Simulation summary

r2SCAN+rVV10 predicts that Fm-3m Pt(111) on I41/amd TiO2(101), fit 2 (remark: this method failed a lab check: work of separation) has a W_sep of 0.839 J/m2.
r2SCAN+rVV10 gives cubic Pd(100)/tetragonal Sr₂Nb₅O₉(001) a W_sep of 2.18 J/m2, a shortest interatomic distance across the interface of 2.41 angstrom and a contact potential Vc of 2.23 eV.
DFT (r2SCAN) gives Bi in contact with a-Al₂O₃ (remark: a learned potential made the glass) a Φm,vac (separated metal slab) of 4.00 eV and a rigid work of separation of 0.157 J/m2.
r2SCAN+rVV10 gives tetragonal Ti₄O₅(100)/trigonal BaMg₂P₂(101̄1) a shortest interatomic distance across the interface of 2.01 angstrom and an interfacial dipole of 0.577 eV.
an estimate of the branch point (r2SCAN+rVV10) gives Ca₄As₂S (space group I4̄2d, #122) an EBP − E_VBM of 0.56 eV.
r2SCAN+rVV10 predicts that Amm2 KNbO3(010) on Pm-3m BaSnO3(110), fit 2 has a W_sep of 2.84 J/m2, a shortest interatomic distance across the interface of 2.02 angstrom and an interfacial dipole of 0.114 eV.
HSE06 + spin-orbit coupling predicts that the Al₀.₄₃₇₅Ga₀.₅₆₂₅As₀.₇₅Sb₀.₂₅/AlSb₀.₂₅As₀.₇₅ heterojunction on InP(001) has a ΔEc (AlSb0.25As0.75 relative to Al0.4375Ga0.5625As0.75Sb0.25) of -0.0502 eV, a ΔEv (Al0.4375Ga0.5625As0.75Sb0.25 relative to AlSb0.25As0.75) of 0.290 eV, a calculated band gap of Al₀.₄₃₇₅Ga₀.₅₆₂₅As₀.₇₅Sb₀.₂₅ of 1.26 eV and a calculated band gap of AlSb0.25As0.75 of 1.50 eV.
DFT (r2SCAN) predicts that PtZr on amorphous Al2O3 (remark: a learned potential made the glass) has a Φm,vac (separated metal slab) of 3.36 eV and a rigid work of separation of 2.88 J/m2.
r2SCAN+rVV10 with HSE06 band edges gives tetragonal CuInS₂(110) with an orthorhombic La₂TiO₅(001) overlayer a ΔEv (La₂TiO₅ relative to CuInS₂) of -2.46 eV and a ΔEc (La₂TiO₅ relative to CuInS₂) of 1.45 eV.
r2SCAN+rVV10 with HSE06 band edges gives P63mc PbI2(0001) [4H polytype] on R-3m RbLaSe2(0001) a ΔEv (PbI₂ relative to RbLaSe₂) of -2.90 eV and a ΔEc (PbI₂ relative to RbLaSe₂) of -3.57 eV.
DFT (r2SCAN) predicts that Gd₂Mo₃O₁₂ (gadolinium molybdate) (space group P4̄2₁m, #113) has a calculated density of 4.47 g/cm³, an E_hull (compound itself excluded from the hull) of 10 meV per atom and a crystal binding energy relative to isolated atoms of 6.16 eV per atom. In the lab, Gd2Mo3O12 (phase not stated) shows a density of 4.58 g/cm³ (single crystal).
r2SCAN+rVV10 with HSE06 band edges gives R-3m RbLaSe2(10-11) on P-3m1 Pr2O3(0001), fit 3 (remark: 4f levels left out) a ΔEv (RbLaSe₂ relative to Pr₂O₃) of 1.56 eV and a ΔEc (RbLaSe₂ relative to Pr₂O₃) of -0.769 eV.
DFT (r2SCAN) predicts that Sc₃AlO₆ (space group R3̄, #148) has a lattice mismatch strain on 4H-SiC(0001) (best simple match) of 11.9 %.
r2SCAN+rVV10 predicts that trigonal SiO₂(011̄1)/cubic C(110) has a W_sep of 1.58 J/m2 and a shortest interatomic distance across the interface of 1.41 angstrom.
r2SCAN+rVV10 gives the Sr-terminated SrHfO₃(101)/Ir(111) interface a film–substrate separation of 2.52 angstrom.
r2SCAN+rVV10 predicts that orthorhombic Ca₂GeO₄(101)/hexagonal CdS(101̄0) has a W_sep of 1.02 J/m2, a shortest interatomic distance across the interface of 2.21 angstrom and an interfacial dipole of -2.78 eV.
r2SCAN+rVV10 with HSE06 band edges predicts that cubic Ge(100) with a tetragonal BaHfN₂(001) overlayer has a ΔEv (BaHfN₂ relative to Ge) of -2.16 eV and a ΔEc (BaHfN₂ relative to Ge) of -0.692 eV.
r2SCAN+rVV10 gives Pb(111) on Ti-ended PbTiO3(100) (tetragonal perovskite structure) (remark: this method failed a lab check: a work of adhesion's change between two substrates) a W_sep of 0.570 J/m2, a work of adhesion (lesser of the work of separation and twice the metal surface energy) of 0.572 J/m2 and a wetting angle of 76.7 deg.
r2SCAN+rVV10 gives cubic YH₂(111)/rhombohedral Y₂C(0001) a W_sep of 1.66 J/m2, a shortest interatomic distance across the interface of 2.31 angstrom and a contact potential Vc of -1.04 eV.
r2SCAN+rVV10 with HSE06 band edges predicts that the LiTaO₃(101̄0)/Cu(111) interface has an Ec − EF at the interface of 1.45 eV.
HSE06 + spin-orbit coupling predicts that GaAs0.125Sb0.875/Al0.25Ga0.75As0.3125Sb0.6875 on InAs0.1875P0.8125(001) has a ΔEv (GaAs₀.₁₂₅Sb₀.₈₇₅ relative to Al₀.₂₅Ga₀.₇₅As₀.₃₁₂₅Sb₀.₆₈₇₅) of 0.278 eV and a calculated band gap of GaAs₀.₁₂₅Sb₀.₈₇₅ of 0.632 eV.
a dielectric-dependent hybrid + spin-orbit coupling predicts that the β-Ga1.75In0.25O3/β-Al0.25In0.25Ga1.5O3 heterojunction on β-Ga1.75In0.25O3(2̄01) has a ΔEc (β-Al0.25In0.25Ga1.5O3 relative to β-Ga1.75In0.25O3) of 0.145 eV, a calculated band gap of β-Ga1.75In0.25O3 of 4.76 eV and a calculated band gap of β-Al₀.₂₅In₀.₂₅Ga₁.₅O₃ of 4.88 eV.
r2SCAN+rVV10 predicts that TiN(001) on Li3PO4(110) (lithiophosphate structure) has a film–substrate separation of 2.02 angstrom.
r2SCAN+rVV10 predicts that cubic TbTe(100)/rhombohedral InGaZnO₄(112̄0) (remark: this method failed a lab check: work of separation) has a W_sep of 1.83 J/m2.
r2SCAN+rVV10 predicts that tetragonal Ir₃Si(101)/cubic SiC₂N₄(111) has a shortest interatomic distance across the interface of 2.14 angstrom.
DFT (r2SCAN) predicts that Zr₃GeN (space group Cmcm, #63) has an exothermicity of the reaction with Mg(s) of 0.00 eV per Mg atom and a mass of Mg taken up in step 1 relative to initial sample mass of 0.0 %.
r2SCAN+rVV10 predicts that trigonal SrZn₂P₂(0001)/hexagonal GaS(0001) has a W_sep of 0.287 J/m2, a shortest interatomic distance across the interface of 2.99 angstrom and an interfacial dipole of 0.402 eV.
r2SCAN+rVV10 gives P63/mmc BN(0001) on P-3m1 Ge2Sb2Te5(0001) a W_sep of 0.291 J/m2, a shortest interatomic distance across the interface of 3.66 angstrom and an interfacial dipole of -0.235 eV.
r2SCAN+rVV10 with HSE06 band edges predicts that tetragonal BaHfN₂(001) with a monoclinic As₂Se₃(010) overlayer has a ΔEv (As₂Se₃ relative to BaHfN₂) of -1.05 eV and a ΔEc (As₂Se₃ relative to BaHfN₂) of -1.23 eV.
r2SCAN+rVV10 gives cubic Ag(111)/rhombohedral Sr₃P₂O₈(0001) a shortest interatomic distance across the interface of 3.00 angstrom and an interfacial dipole of 1.46 eV.
r2SCAN with HSE06 band edges predicts that Y₃Ge₅/In₂AsP(001) (remark: this method failed a lab check: a barrier's change between two contacts on one III–V crystal; this method failed a lab check: a barrier's change between two nitrides or other such compounds on Si or Ge) has an Ec − EF at the interface of 0.119 eV and an EF − Ev at the interface of 0.631 eV.
r2SCAN+rVV10 predicts that P42/mnm MoO2(101) on Imma NiFe2O4(011) [spinel (111)] (remark: this method failed a lab check: work of separation) has a W_sep of 3.05 J/m2.